Computed values

(2×2) phase of fcc-site O on Pt(111) at 1/4 ML coverage, surface Pt atom (bonded to 9 Pt, and to C of the adsorbate; 1.0 Å below the adsorbate-free surface's top heavy atom; one of 2 alike) beside the adsorbed product of the step Ru(dmbd)(CO)3 → C9H9O3Ru* + H* (Ru(dmbd)(CO)3 dissociates at a C-H bond of one of the diene's methyls; dmbd = 2,3-dimethylbutadiene), θ = 0.94 nm⁻² | r²SCAN+rVV10 (remark: the program warned about the relaxation's electronic state; the product may have lower forms) | shortest Pt–Pt bond: 2.78 Å | longest Pt-Pt bond distance: 2.96 Å | interatomic distance of the Pt-C bond (substrate to adsorbate): 2.02 Å